Simulation summary

When Al2Ga2Sb3As (#160) (+1% equibiaxial strain in (11-20)) is calculated with DFT (PBE), the strain perpendicular to the (11-20) plane is -0.545 %.